Calculated properties

| crystal | symmetry | system | functional | calculated band gap [eV] |
|---|---|---|---|---|
| LiBiSe3 | R-3c | - | r2SCAN+rVV10 | 0.00 |
| trigonal ScInAlN3 | P3m1 | -1% biaxial strain in the (0001) plane | LDA | 1.51 |